Simulation summary

Task: estimate the PBEsol + defect scattering theory result for an interstitial carbon atom neighboring a ruthenium monovacancy (Cᵢ–V(Ru)) in ruthenium monosilicide (RuSi) in Pm-3m, No. 221 (remark: not checked against measurements).
Answer: residual resistivity per atomic percent in the dilute limit 25.3 μΩ cm per at.%

Task: estimate the PBEsol + defect scattering theory result for an added Cl atom in PtAl2 in Fm-3m (having taken the site of one Pt, which it pushed off) (remark: not checked against measurements; less reliable, as a host atom has left its site).
Answer: residual resistivity per atomic percent in the dilute limit 17.4 μΩ cm per at.%

Q: What does LAK + defect scattering theory give for an added Si atom in Ni2Al3 in P-3m1 (having taken the site of one Al, which it pushed off) (remark: not checked against measurements; less reliable, as a host atom has left its site; may not be converged with the cell's size)?
A: The orientationally averaged specific residual resistivity (dilute limit) is 8.05 μΩ cm per at.%.

Task: estimate the PBEsol + defect scattering theory result for an interstitial oxygen atom neighboring an yttrium monovacancy (Oᵢ–V(Y)) in Al-Y compound Al₂Y in Fd-3m, No. 227 (remark: not checked against measurements).
Answer: residual resistivity per atomic percent in the dilute limit 54.3 μΩ cm per at.%